Computed values

| Formula | Symmetry | Case | Theory | Remark | Result |
|---|---|---|---|---|---|
| alpha-quartz SiO2 | P3221 | Ga on Si's site, charge 0, spin 1/2, about C1 symmetry | r2SCAN on HSE06 geometries | HSE06, which gave the structure, may spread the hole too far | total spin population on the Ga atoms -0.01 electrons; total spin population on the O atoms 1.02 electrons; total spin population on the Si atoms -0.01 electrons |
| SiFI adsorbed on Si-terminated IrSi(011) (axes b < a < c) | - | - | rev-vdW-DF2 | - | q_Bader(ads) 0.62 e; ΔΦ upon adsorption (1 adsorbate per 1.57 nm²) -0.05 eV; highest adsorbate normal-mode frequency (harmonic approximation) 836 1/cm |
| clean Cu(111) | - | inhibitor layer of butyl(dimethylamino)dimethylsilane (bound by SiMe2(nBu)(NMe2) → SiC8H20N* + ½ H2), 1.48 nm² of surface per supercell | rev-vdW-DF2//r2SCAN+rVV10 | r2SCAN+rVV10 missed its lab check on layers' densities and losses | saturation density of molecules, until sites are exhausted or further molecules bind over 0.5 eV more weakly than the first 1.3 molecules per nm² |
| otherwise H-passivated Si(001)-(2 × 1) surface | - | reaction F* + H* → HF(g) (recombinative desorption) at the two atoms of one dimer (Si-F and Si-H), simulation box cross-sectional area: 2.36 nm2 | HSE06-D3(BJ)//r2SCAN+rVV10 | its k-points omit Γ, so the gap may be too wide; the saddle may be that of another motion | theoretical thin-slab band gap including surface states at the transition state 1.70 eV |
| amorphous Ga-Zn-O with Ga:Zn = 1:1 | - | Ga atom (bonded to 4 O; 3.13 Å from the defect) at interstitial H (charge +1; as a hydroxyl; nearest metals Ga at 2.2 Å, Zn at 2.4 Å, Zn at 2.5 Å, Zn at 2.6 Å and Ga at 2.7 Å) | LAK on r2SCAN geometries | such values missed their lab check; a learned potential made the glass | C_Q (e²qQ/h) of ⁷¹Ga -11.9 MHz |
| reaction In(NCO)3(g) + e⁻ → In(NCO)2⁻(g) + NCO(g) | - | - | B2GP-PLYP-D3(BJ)//ωB97X-D3(BJ) | not checked against measurements | 0 K thermochemical threshold energy 0.01 eV |
| clean Mo(110) | - | ordered monolayer of the phosphonic acid C6H7O3P (R-PO(OH)2 → RPO3H* + ½ H2, R = phenyl), 4.09 molecules/nm², 2 per cell | rev-vdW-DF2 | this kind of calculation missed its lab check | monolayer height, measured from the uncoated surface's highest atom to the molecules' highest atom with H omitted 7.3 angstrom |
| a-InGaZnO4 | - | O atom (bonded to 3 In and 1 Zn; 2.61 Å from the defect) at an O vacancy holding two H (charge 0; as two H on metals; the missing O was bonded to 2 In, 1 Ga and 1 Zn; nearest metals Ga at 2.1 Å, In at 2.2 Å, Zn at 2.3 Å, In at 2.5 Å and Zn at 3.2 Å) | r2SCAN meta-GGA | such values missed their lab check; a learned potential made the glass; the sign means little, as η is near 1 | C_Q(¹⁷O) 1.28 MHz; EFG asymmetry parameter η 0.92 |